Calculated properties

formula & space group & system & functional & remark & shortest B–Zn separation, defect charge -2 [Å] & B off-site displacement, q = -2 [Å] \\
\hline
zinc-blende ZnS & F-43m & B on S's site & hybrid DFT (HSE06) & this charge state isn't settled & 2.01 & 0.06 \\